Calculated properties

Q: What does r2SCAN+rVV10 give for SiBCP in Pmm2, no. 25?
A: The magnetic moment per atom is 0.00 μ_B/atom.

Task: estimate the the study of a defect (r2SCAN+rVV10, against HSE06's band edges) result for interstitial H in TlTbS2 in R-3m.
Answer: ΔEf of the defect at midgap under optimal growth conditions for its formation 1.73 eV and formation energy of H_i⁺ at the VBM 1.14 eV